| Formula | Case | Method | Remark | Equilibrium charge state with E_F = E_VBM of Al0.25Ga0.75N [e] | Stable charge state at the CBM of Al0.25Ga0.75N [e] |
|---|---|---|---|---|---|
| H_i near the SiO2/Al0.25Ga0.75N interfaces (polar faces of Al0.25Ga0.75N) | 1.5 Å inside a-SiO2, from interface 1, the metal face (0001) of Al0.25Ga0.75N against SiO2, bonded to 1 O in the +1 charge state and to 1 Ga in the -1 state | TASK | one site in one model; shallow levels aren't counted | 1 | -1 |